Computed values

| compound | space group | theory | La spin moment [μB] |
|---|---|---|---|
| La5Ge3 | P63/mcm | rVV10 | 0.00 |